First-principles data

* the gas-phase dissociative ionization e⁻ + IrMeCl3 → IrCl3 + CH3⁺ + 2 e⁻: PBE0-D3(BJ)//ωB97X-D3(BJ) (remark: not checked against measurements) thermochemical threshold energy at 0 K 12.25 eV
* zincblende Al0.67Sc0.33N with 12.5% Y cation substitution, cell and ions relaxed to zero stress, single Al26Sc16Y6N48 SQS cell: DFT (LDA) (remark: not checked against measurements) lattice constant a 4.596 Å
* one In atom on free-standing monolayer 1H-MoS2 with two neighbouring empty S columns: r2SCAN+rVV10 (remark: not checked against measurements) barrier to pass through the sheet from where it lands 2.80 eV
* substrate-free Hf0.5Zr0.5O2 film 6 cation layers thick, cut parallel to the (001) plane of the monoclinic P21/c crystal, layered Hf/Zr ordering, 2 adsorbed HCl per face, 27 Å² surface cell: HSE06 on r2SCAN+rVV10 geometries (remark: this method missed its lab check; sensitive to the arrangement of H; the k-mesh can miss a band edge) ionisation energy (from the bulk band edge, face with the higher vacuum level) 9.80 eV, ionisation energy (from the bulk band edge, face with the lower vacuum level) 9.63 eV
* O in-diffusion at Si-terminated Mo3Si(110), initial state: most stable surface site, final state: most stable subsurface site down to 2.15 Å, moving atom: the most weakly adsorbed of 3 O per cell (4.4 nm⁻²), others remain adsorbed: RPBE on rescaled rev-vdW-DF2 geometries (remark: not checked against measurements; the saddle leads to a state with a displaced host atom) overall barrier (without zero-point energy) 1.91 eV
* α-Si3N4 [P31c], interstitial Pd: r2SCAN with HSE06 band edges (remark: a lower state may be missing; a charge may not be stable; a further charge may be stable; the carriers may be the host's own) lowest stable charge -4 e
* bare (110)-oriented tantalum surface, ordered monolayer of the carboxylic acid C13H26O2 (R-COOH → RCOO* + ½ H2, R = dodecyl), 3.72 × 10¹⁴ molecules/cm², 2 per cell: BEEF-vdW on rev-vdW-DF2 geometries (remark: not checked against measurements; a carboxylate has bent over, and binds through its carbon too) reaction energy per molecule (from the uncoated surface and the gas, negative if favourable) -3.67 eV
* (101) surface of α-cristobalite SiO2 with a single-silanol density of 4.9 nm⁻², N atom (in a molecule with no bond to the surface; bonded to 2 C; accepting an H bond from O) of intact adsorbed 1,2,4-triazole, areal coverage of 0.61 per square nanometer: r2SCAN ΔSCF on r2SCAN+rVV10 geometries (remark: its lab check passed, but had no case like this) core-level N 1s binding energy (from the vacuum level of the adsorbate-free surface, calibrated to one measured line) 405.46 eV